DFT results

Ba2Bi in I4/mmm, DFT-r2SCAN optimised crystal structure
functional: r²SCAN + Boltzmann transport with a constant mean free path
remark: this method missed its lab check; without dispersion, so weakly bound layers or chains may lie too far apart; the mean Hall coefficient's sign depends on the scattering that is assumed; the bands' parts of the mean Hall coefficient nearly cancel, so unequal scattering could change even its sign; so anisotropic that a polycrystal's value can lie far from the mean
weak-field ordinary Hall coefficient at 295 K with the magnetic field along the a axis: -13.8 ×10⁻¹⁰ m³/C
low-field ordinary Hall coefficient R_H at 295 K for B ∥ c: -2.07 ×10⁻¹⁰ m³/C
direction-averaged initial slope dρ_H/dB of the ordinary Hall resistivity at 295 K (negative if electron-like): -9.92 ×10⁻¹⁰ m³/C